Simulation summary

* orthorhombic Cu4Tb3Ge4 (Immm): r2SCAN meta-GGA interband part of Im ε(ω) at a photon energy of 3 eV 17, interband part of Im ε(ω) at a photon energy of 5 eV 9.6
* monoclinic Zn3Ir2Y2 (C2/m): r2SCAN meta-GGA interband part of Im ε(ω) at a photon energy of 0.5 eV 75, interband part of Im ε(ω) at a photon energy of 0.75 eV 55, interband part of Im ε(ω) at a photon energy of 1 eV 40, interband part of Im ε(ω) at a photon energy of 1.25 eV 31, interband part of Im ε(ω) at a photon energy of 1.5 eV 26, interband part of Im ε(ω) at a photon energy of 2 eV 15